Computed values

rock-salt YN (Fm-3m), -0.8% biaxial strain parallel to (110) by rSCAN => calculated band gap 0.5 eV [experimental value: unstrained YN (Fm-3m): band gap 1.5 eV]